Calculated properties

Compound	Space group	Case	Method	Remark	Result
cubic ordered Mg0.75Cd0.25Te	No. 215	Br on the Te site, ordered alloy	DD-RSH-CAM	spin-orbit coupling matters here, and is left out; this method missed its lab check	transition level above valence band (+1/-1) 2.83 eV; transition level below conduction band (+1/-1) 0.53 eV
rhombohedral lanthanum aluminate	No. 167	Ag on the Al site	DD-RSH-CAM	less sure for a partly filled d or f shell; r2SCAN misplaces the host's 4f levels; a charge may not be stable; the host's gap may be too wide	transition level above valence band (+2/+1) 1.40 eV; transition level below conduction band (+2/+1) 5.02 eV; transition level above valence band (+1/0) 1.49 eV; transition level below conduction band (+1/0) 4.93 eV
a-InZnO (In:Zn = 2:1)	-	O atom (bonded to 1 In and 3 Zn; 2.69 Å from the defect) at an O vacancy with one H 3.7 Å away (charge -1; as H on metal; the missing O was bonded to 1 In and 2 Zn; the metals nearest to the vacant site are Zn at 1.7 Å, In at 1.8 Å, Zn at 1.8 Å, Zn at 3.0 Å and In at 3.4 Å)	DFT-r2SCAN	not checked against measurements; a learned potential made the glass; it may ionize in a larger cell; metals trap two of the electrons, and in HSE06 such forms are almost never as stable as charge +1; without the cell's charged background, about 0.2 eV higher per unit of positive charge; with the core hole its sign may differ	initial-state O 1s binding-energy shift (relative to its element's mean in the defect-free film) -0.37 eV; initial-state O 1s binding-energy shift (relative to the same atom without the defect) -0.03 eV
a-HfO2 functionalized with OH at 6.7 groups/nm²	-	Cl atom (bonded to W; accepting an H bond from O; one of 5 alike) of intact adsorbed WCl6, areal coverage of 0.84 per square nanometer	r2SCAN on r2SCAN+rVV10 geometries	one small patch, and a learned potential made the glass; at best metastable, as a reacted form is lower; a bond of the surface opens	Bader charge of Cl (ground state) -0.56 e; Bader charge of Cl (with the core hole, counting its charge) 0.05 e; adsorbate's gain of Bader electrons with the core hole (which overstates the charge transfer) 0.18; range of the initial-state Cl 2p3/2 shifts over the like atoms (highest less lowest) 0.31 eV
bilayer of H-MoSTe (Te-Mo-S from the bottom) on H-MoSTe (S-Mo-Te from the bottom) sliding from AbA BcB to AbA CaC stacking	-	atomic planes listed from the bottom, A/B/C for anions and a/b/c for cations	rev-vdW-DF2	not checked against measurements	lattice constant (fixed at the lone layer's) 3.342 Å; change in the electrostatic potential step (vacuum above minus below) 43.5 mV; switchable 2D polarization (half the magnitude of the change in the vertical dipole per area) 0.192 pC/m; 2D elastic constant C11 of one layer 110.9 N/m; 2D elastic constant C12 of one layer 23.5 N/m
α-cristobalite SiO2(101) with 4.9 single silanols per nm²	-	reaction O-AlMeCl* + N2H4 → O-AlCl(NHNH2)* + CH4 (co-reactant's ligand exchange; following O-H* + AlMe2Cl → O-AlMeCl* + CH4; the grafted Al is bonded to one O and one OH of the surface), 1.63 nm² cell	rev-vdW-DF2//r2SCAN+rVV10	r2SCAN+rVV10 missed its lab check on barriers; a lower path may exist	activation barrier (from the adsorbed state) 1.26 eV; transition-state energy (relative to the separated reactants) 0.05 eV; reverse barrier (from the adsorbed products) 0.96 eV
BF2 on the (100) surface of rhodium	-	-	rev-vdW-DF2	-	shortest bond from adsorbate B to surface Rh 2.22 Å; F-B bond length within the adsorbate 1.35 Å
aqueous cleavage of the Si-B bond of SiH2(OH)-BH3⁻ (a cluster model of boron-doped silicon) by water (helped by H3PO4)	-	3 additional explicit water molecules, 1 M etchant, direct pathway without adduct formation	ωB97M-V/SMD//B3LYP-D4	this method missed its lab check	gas-phase electronic part of the Gibbs energy barrier at 25 °C -112.4 kJ/mol; continuum solvation part of the Gibbs energy barrier at 25 °C 134.3 kJ/mol; zero-point part of the Gibbs energy barrier at 25 °C 5.6 kJ/mol; thermal enthalpy part of the Gibbs energy barrier at 25 °C -2.6 kJ/mol; entropic (-TΔS) part of the Gibbs energy barrier at 25 °C 54.9 kJ/mol
aqueous-phase HF2⁻-induced Zn–O cleavage of Zn(OH)(H2O)2–OSn(OH)3 (a cluster representing an oxide of In, Ga, Zn or Sn, such as IGZO or ITO)	-	3 additional explicit waters, etchant concentration 1 mol/L, via initial coordination of the entering group to the metal	r2SCAN-D4/SMD//B3LYP-D4	this method missed its lab check; the metal has fewer neighbors than in many solids, so may react far more easily than its film; the metal may hold too few waters; ωB97M-V's barriers on metals are below measured ones; forms with a further bridge, which can be much lower, were left out	log10 of the Eyring rate per bond in s⁻¹ (25 °C, 1 mol/L of etchant) 6.3
wurtzite AlN	P63mc	Li on Al's site next to Zn on Al's site, charge 0, spin 3/2, about Cs symmetry	PBEsol on HSE06 geometries	-	net spin on all the Al atoms 0.06 electrons; net spin on all the Li atoms 0.09 electrons; net spin on all the N atoms 2.79 electrons; net spin on all the Zn atoms 0.07 electrons
PCH3 adsorbed on Al/Cu-terminated θ-CuAl2(101)	-	-	RPBE//rev-vdW-DF2	the same calculation in rev-vdW-DF2 missed its lab check	formation energy (against CH4(g), PH3(g) and H2(g)) 0.15 eV
TaCl5(ads) → TaCl4(ads) + Cl(ads) on TaSi2(10-12) (Si termination, H precoverage 13.8 nm⁻²)	-	cell cross-section 1.53 nm^2	r2SCAN+rVV10//rev-vdW-DF2	the same calculation in rev-vdW-DF2 missed its lab check on clean surfaces' barriers; the surface itself rearranges; it binds differently on the clean surface	energy of the transition state less that on the clean surface, both relative to the gas 1.59 eV
InGaZnO4 (amorphous, surface OH: 6.9 nm⁻²)	-	band of the W-F stretch of F bonded to W (mixed with the bend of OH bonded to Ga and W; the higher in wavenumber of 2 such; one mode per cell) at the reacting site after the step O-H* + WF6 → O-WF5* + HF, supercell cross-section 1.2 nm²	DFT-PBEsol	one small patch, and a learned potential made the glass; the product may have lower forms	mean length of the stretching bonds 1.868 Å
cleavage by HF with H3PO4 of the Si–N bond of Si(OSiH3)2(NH2)–NHSiH3, a silicon oxynitride cluster, in aqueous medium	-	with 3 extra water molecules treated explicitly, 1 mol L⁻¹ preassembled etchant, via an associative pathway	ωB97M-V/C-PCM//B3LYP-D4	this method missed its lab check; the change with temperature is unreliable; probably overstates the barrier, as another protonated group would leave first; ωB97M-V's Si-N barriers are far below those from measured etch rates	log10 of the Eyring rate per bond in s⁻¹ (80 °C, 1 mol/L of preassociated etchant) 1.9; log10 of the Eyring rate per bond in s⁻¹ (160 °C, 1 mol/L of preassociated etchant) 4.2
hydroxylated α-Al2O3(0001), with 15.3 bridging OH per nm²	-	N atom (in a molecule with no bond to the surface; bonded to H, N and C; donating an H bond to O) of intact adsorbed benzotriazole, coverage 0.73 per nm²	HSE06 ΔSCF on r2SCAN+rVV10 geometries	not checked against measurements	core-level N 1s binding-energy shift (relative to N bonded to H, C and N in gaseous benzotriazole) -1.76 eV
bare Cu(111)	-	C atom (bonded to O and 3 C) of intact adsorbed tBuOH, coverage 1.14 per nm²	PBEsol ΔSCF on r2SCAN+rVV10 geometries	its lab check passed, but had no case like this; the hole is probably overscreened in this small cell	core-level C 1s binding energy (from the Fermi level, calibrated to one measured line) 286.89 eV
gas-phase dissociation GeCl2(OEt) → GeCl2 + OEt	-	-	CCSD(T)//ωB97X-D3(BJ)	not checked against measurements; a structure keeps a stray imaginary mode	bond dissociation energy at 0 K 1.77 eV
gaseous Si(vinyl)Cl3	-	name: trichloro(vinyl)silane	binary-encounter-Bethe (BEB) theory on G0W0 levels//ωB97X-D3(BJ)	not checked against measurements	electron-impact ionization rate coefficient (Maxwellian electrons, kT = 2 eV) 2.8e-16 m³/s; electron-impact ionization rate coefficient (Maxwellian electrons, kT = 3 eV) 2.9e-15 m³/s; electron-impact ionization rate coefficient (Maxwellian electrons, kT = 5 eV) 2.2e-14 m³/s; electron-impact ionization rate coefficient (Maxwellian electrons, kT = 10 eV) 1.2e-13 m³/s
wurtzite ZnO	P63mc	N on O's site next to a vacancy of Zn, net spin 1 μB at charge 0 and 2 μB at charge -1, in a metastable form at charge 0	DD-r2SCAN	one charge is never the lowest (negative U); may be a broken-symmetry spin state; the carrier's state changes on the way, so the curve is extrapolated; the carrier changes its orbital on the way; such barriers missed their lab check, and real ones can be far lower	Marcus capture barrier (electron capture at charge 0) 0.44 eV
4H-SiC	P63mc	interstitial Ru, net spin 0 μB at charge +2 and 1 μB at charge +1	DD-r2SCAN + one-dimensional multiphonon theory with HSE06 coupling	the carrier changes its orbital on the way; from an extrapolated curve; other routes probably dominate; such values missed their lab check badly, and real capture can be far faster	direct multiphonon capture cross-section at 300 K (electron capture at charge +2) 3.3e-17 cm²
a-InGaO (In:Ga = 3:1)	-	H atom (of a hydroxyl; nearest O at 1.027 and 1.47 Å; its O has In at 2.23 Å (which has 6 O), In at 2.24 Å (5 O), In at 2.35 Å (6 O)) at interstitial H (charge -1; as a hydroxyl; nearest metals In at 2.3 Å, In at 2.4 Å, In at 2.7 Å, In at 2.9 Å and In at 2.9 Å)	LAK on r2SCAN geometries	such values missed their lab check, which had only other elements; a learned potential made the glass; metals trap two of the electrons, and in HSE06 such forms are almost never as stable as charge +1	quadrupole coupling C_Q of ²H 0.128 MHz; field-gradient asymmetry η 0.17
the reaction cyclo[C(CH3)CH(Si)CHCHCH]* → (MeCp)* + Si* on Sc/Si-terminated ScSi(010) (axes c < a < b)	-	-	rev-vdW-DF2	this method missed its lab check; no saddle, as the path falls straight to the products	energy of the proposed path's top above the adsorbed reactant 0.07 eV
a-InZnO (In:Zn = 1:3)	-	In atom (bonded to 4 O; to 5 O without the defect; 2.39 Å from the defect) at an O vacancy (charge +2; the missing O was bonded to 1 In and 3 Zn; nearest metals Zn at 2.4 Å, In at 2.4 Å, Zn at 2.5 Å, Zn at 2.7 Å and Zn at 2.9 Å)	HSE06 on r2SCAN geometries	such values missed their lab check, which had only other elements; a learned potential made the glass; the sign means little, as η is near 1	quadrupole coupling C_Q of ¹¹⁵In -251 MHz
amorphous Ga-Zn oxide (Ga:Zn = 5:1)	-	O atom (bonded to 3 Ga; 2.82 Å from the defect) at an O vacancy (charge 0; the missing O was bonded to 3 Ga; nearest metals Ga at 1.5 Å, Ga at 1.7 Å, Ga at 2.4 Å, Ga at 3.1 Å and Ga at 3.4 Å)	DFT-r2SCAN	such values missed their lab check; a learned potential made the glass	quadrupole coupling C_Q of ¹⁷O 3.46 MHz; field-gradient asymmetry η 0.63